Calculated properties

r²SCAN run on La3NiSn(10-10) slab in #194, 12.8 Å film finished: average nearest-neighbour interatomic distance = 2.874 Å, film thickness measured between the outermost atomic centers = 10.98 Å, smallest interatomic separation = 2.528 Å
PBEsol run on CaMgPt2Al, (100) film, about 10 Å thick, with In for the outermost Al finished: average nearest-neighbour interatomic distance = 2.635 Å, thickness t measured between outermost atomic centres = 8.658 Å, nearest-neighbour distance from a substitution site to the rest of the slab = 2.638 Å
PBEsol run on CuCrS2(11-20) slab in #160, 5.2 Å film finished: average nearest-neighbour interatomic distance = 2.238 Å, film thickness measured between the outermost atomic centers = 3.694 Å, smallest interatomic separation = 2.182 Å
r²SCAN run on ScIrGa2(0 0 1) slab in #11, 9.6 Å film finished: average nearest-neighbour interatomic distance = 2.575 Å, film thickness measured between the outermost atomic centers = 7.470 Å, smallest interatomic separation = 2.504 Å